Simulation summary

formula & symmetry & case & functional & remark & result \\
\hline
diamond cubic elemental silicon & - & Zn$_{Si}$–Ga$_{Si}$ complex, charge -1, atom: Ga with 3 Si at 2.37 Å and 1 Zn at 2.88 Å, part of the defect & r²SCAN ΔSCF & such values missed their lab check, which had only other elements; one k-point can split like atoms by about 0.3 eV & initial-state part of the Ga 2p shift (relative to Ga on Si's site at charge -1) 0.78 eV \\
zincblende gallium(III) arsenide & F$\bar{4}$3m, no. 216 & Si$_{Ga}$–O$_{As}$ complex, charge +2, atom: Ga with 1 O at 1.99 Å and 3 As at 2.45 to 2.56 Å, 2.0 Å from the defect & r²SCAN ΔSCF & such values missed their lab check, which had only other elements; one k-point can split like atoms by about 0.3 eV & initial-state part of the Ga 2p shift (relative to the perfect crystal) 0.60 eV; final-state (screening) part of the Ga 2p shift (relative to the perfect crystal) 0.20 eV \\